Simulation summary

W-Mo compound W₅Mo (Cmmm), (010) surface plane | r2SCAN+rVV10 | specific surface energy: 3.78 J/m^2
AlC2P (I-42d), (116) surface | DFT (r2SCAN) (remark: may be polar) | specific surface energy: 2.68 J/m^2
Mg-Ga compound Mg₅Ga₃ (I4/mcm), (112) surface plane | DFT (r2SCAN) | specific surface energy: 0.72 J/m^2
Cs₃TaSb₈ (cesium tantalum antimonide) (C2), (010) surface plane | r2SCAN+rVV10 | specific surface energy: 0.22 J/m^2